DFT results

CuLaOTe [P4/nmm], neutral vacant O site (Va$_{O}$), 32-atom cell, μ$_i$ = μ$_i$(pure element)
functional: r2SCAN meta-GGA
formation energy: 6.6 eV

Hf$_2$Se$_3$ [P-31c], neutral Hf self-interstitial (Hf$_{i}$), 40-atom simulation cell
functional: HSE06 hybrid DFT
density of states within about 0.4 eV of the Fermi level: 0.388 states/eV per atom

La4Zn3Ga [R-3m]
functional: PET-OMat-S (machine-learned potential)
remark: without LO-TO splitting
highest zone-center phonon: 118 cm-1

AgMgBa, slab model of the (001) surface, thickness t ≈ 9 Å (ordered-cell indices), Eu substitution at the outermost Ba sites
functional: DFT (PBEsol)
work function: 2.7 eV

VMo4 [C2/m], (001) surface, 5.3 Å film
functional: rMGGAC
work function: 3.7 eV

face-centered cubic Rh
functional: SOGGA11
density of states within about 0.4 eV of the Fermi level: 1.448 states/eV per atom

AgMgSr$_2$ (1 1 0) [P4/mmm], 8.3 Å thick
functional: HSE03+SOC
remark: doubtful
density of states within about 0.2 eV of the Fermi level: 0.714 states/eV per atom

EuFe2Si2 [I4/mmm]
functional: DFT (PBEsol)
remark: doubtful
longitudinal speed of sound in a polycrystal: 5.520 km/s
transverse speed of sound in a polycrystal: 3.229 km/s
elastic Debye temperature: 431.7 K

Zn$_2$Li$_2$Rb$_2$TeS$_3$ [C2]
functional: HSE06 hybrid DFT
remark: doubtful
hole mass (harmonic mean over directions): 0.787 m_e

BaZnO2 [Pna21], (010) surface, 7.3 Å film
functional: DFT (PBEsol)
electron affinity: 2.0 eV

Ni$_2$Sr$_2$As$_2$N (0 1 0) [C2/m], 9.9 Å thick
functional: r2SCAN meta-GGA
work function: 3.8 eV

InSc$_2$Y$_3$N$_6$ [P2/m], neutral antisite Sc on the Y sublattice (Sc$_{Y}$) (site 1 of 2), 24-atom cell, μ$_i$ = μ$_i$(pure element)
functional: HSE06 hybrid DFT
formation energy: -0.5 eV

MnVCo4Sn6 [Immm]
functional: rMS-RPBEl
density of states within about 0.4 eV of the Fermi level: 0.636 states/eV per atom
spin polarisation near the Fermi level: -17.23 %
largest spin moment on one atom: 3.402 μB

Hf2RuAu6 [C2/m]
functional: DFT (PBEsol)
volume: 17 Å³/atom

HfTiW14 [Cmmm], neutral W vacancy (site 4 of 6), 32-atom cell
functional: DFT (PBEsol)
density of states within about 0.4 eV of the Fermi level: 0.578 states/eV per atom

Hf2TiZrO8 [I-4], neutral Ti vacancy, 48-atom cell
functional: r2SCAN meta-GGA
mean outward shift of the defect site's first shell of neighbours: 0.163 Å
largest shift of a host atom: 0.166 Å